Calculated properties

We ran DFT-r2SCAN on CNZr2 in R-3m and found that its calculated Eg is 0.0 eV.
When rock-salt calcium monoselenide (under an applied pressure of 2 GPa) is calculated with DFT-PBEsol, the lattice parameter a is 5.806 Å, the density ρ is 4.040 g/cm3, the mean NN distance is 2.903 Å, the shortest Ca–X distance (X in the first shell) is 2.903 Å, the first-shell Ca bond distance (max.) is 2.903 Å and the relative change in volume ΔV/V0 is -3.509 %. Experimentally, CaSe (Fm-3m) has a = 5.91 Å (host lattice for dilute Eu2+ doping). Experimentally, CaSe (Fm-3m) at ambient pressure has a density of 3.806 g/cm³.
We ran RPBE+D3 on hcp elemental cadmium (biaxially strained by +1.5% in the (10-10) plane, cell otherwise fixed) and found that its ⟨vF⟩ is 11.60 10⁵ m/s and its average in-plane stress (tensile positive) is 1.184 GPa.
We ran GW (G₀W₀@PBE) on alpha-B in R-3m and found that its calculated Eg is 1.9 eV. As measured, B (phase not stated) has a band gap of 1.45 eV.